{"formula": "(210)-oriented AlF3 surface", "sg": "Pm-3m, cubic", "case": "terminated by a half-occupied layer of AlF2 over F, from the bulk band edges", "xc": "HSE06 hybrid DFT", "ionization energy [eV]": 13.17}
{"formula": "(001)-oriented Pb2NbO8Se2Cl surface", "sg": "P2_1, monoclinic", "case": "terminated by Cl over Pb and O, from the bulk band edges", "xc": "r2SCAN meta-GGA", "ionization energy [eV]": 7.14}
{"formula": "(010)-oriented BaZnC2N4 surface", "sg": "Pbca, orthorhombic", "case": "terminated by ZnN2 over C, from the bulk band edges", "xc": "r2SCAN meta-GGA", "ionization energy [eV]": 5.68}
{"formula": "(01-12)-oriented rhombohedral In2O3 surface", "case": "terminated by O over In, from the bulk band edges", "xc": "HSE06 hybrid DFT", "ionization energy [eV]": 7.18, "experimental value": "In2O3 (Ia-3): ionisation energy 8.15 eV"}
{"formula": "(001)-oriented Ta2K3S11 surface", "sg": "C2/c, monoclinic", "case": "terminated by KS (out of KS2) over S (out of KS2), K, 2 S, KS, Ta2S2, 2 S, 4 S, 2 S, Ta2S2, KS, 2 S, K, KS2, KS2 and K, from the bulk band edges", "xc": "HSE06 hybrid DFT", "ionization energy [eV]": 5.34}
{"formula": "(100)-oriented alpha-Al2ZnS4 surface", "case": "terminated by a half-occupied layer of Zn over 2 S, from the bulk band edges", "xc": "r2SCAN meta-GGA", "ionization energy [eV]": 6.57}
{"formula": "(101)-oriented TiZr3Ba4O12 surface", "sg": "P4/mmm, tetragonal", "case": "terminated by a half-occupied layer of BaO over TiO2, from the bulk band edges", "xc": "r2SCAN meta-GGA", "ionization energy [eV]": 5.51}
{"formula": "(10-14)-oriented TlBe2BO3F2 surface", "sg": "R32, rhombohedral", "case": "terminated by O over Be, from the bulk band edges", "xc": "r2SCAN meta-GGA", "ionization energy [eV]": 7.59}